Calculated properties

HISS run on monoclinic hafnium oxide, nitrogen-hydrogen pair (N_{O}–Hᵢ), on the O site with 4 Hf neighbours at a mean 2.20 Å, net spin 1 μB at charge -1 and 0 μB at charge -2, in a metastable form at charge -1 (remark: one charge is never the lowest (negative U); the pair isn't bound at some charges; one vibration describes it poorly; such barriers missed their lab check, and real ones can be far lower) finished: classical electron capture barrier at charge -1 from the configuration coordinate diagram = 0.18 eV, ΔE_b for e⁻ capture (Marcus), initial charge state -1 = 0.16 eV